First-principles data

HSE06 gives Ge substituting for Si in SrIrSi (P213) (1 in 8) a ΔE$_{sub}$ of 0.33 eV. HSE06 predicts that Sr substituting for Ba in BaZn$_{2}$ (Imma) (site fraction 1/8) has a ΔE$_{sub}$ of -0.02 eV.